crystal	space group	functional	enthalpy of formation [eV atom⁻¹]
Mg<sub>5</sub>ZrRh<sub>6</sub>	Cmmm, No. 65	DFT-r2SCAN	-0.64
C<sub>4</sub>H<sub>9</sub>NO<sub>2</sub>S	P-1, No. 2	r2SCAN+rVV10	-0.42
BaPtAl<sub>2</sub>	Cmcm, No. 63	DFT-r2SCAN	-0.86
Pb3Sb8S15	C2/c	r2SCAN+rVV10	-0.41
LaAsSe	I4/mmm, No. 139	r2SCAN+rVV10	-1.75
MnFe<sub>2</sub>SnC	C2/m, No. 12	DFT-r2SCAN	0.06
ScZr<sub>2</sub>Zn<sub>2</sub>	Cmcm, No. 63	DFT-r2SCAN	-0.26
Ca<sub>2</sub>Pd<sub>2</sub>Ga	C2/c, No. 15	DFT-r2SCAN	-0.80
Ca3Ni3Ga	Cmcm	DFT-r2SCAN	-0.26
Sr<sub>2</sub>GaZrS<sub>5</sub>	Cmc2<sub>1</sub>, No. 36	DFT-r2SCAN	-1.81
Cs6Au2IBr3	C2/m	r2SCAN+rVV10	-1.37
PdC<sub>4</sub>N<sub>2</sub>H<sub>6</sub>Br<sub>2</sub>	P2<sub>1</sub>/c, No. 14	r2SCAN+rVV10	-0.11
YScIrZn	F-43m, No. 216	DFT-r2SCAN	-0.68
Li<sub>2</sub>CdUS<sub>4</sub>	P2/m, No. 10	DFT-r2SCAN	-1.44
(O2)ZrF5	Cmmm	r2SCAN+rVV10	-2.53
Ti6C3P	P21/m	DFT-r2SCAN	-0.92